Calculations on a top Hf atom (originally bonded to 5 O) carrying 3 CF3COO (the surface has 3 H on its O atoms) on clean amorphous HfO2 surface (surface area of 1.19 nm² per cell) with r²SCAN+rVV10 (remark: a state may be metastable; one patch of a glass that a learned potential made) yield a Bader charge on Hf of 2.77 e, a total ligand charge from Bader analysis of -2.33 e, a distance the Hf atom is displaced outwards of 0.54 angstrom, a shortest bond distance from the Hf atom to the surface of 2.00 angstrom and a number of unbroken bonds between the Hf atom and the surface of 5.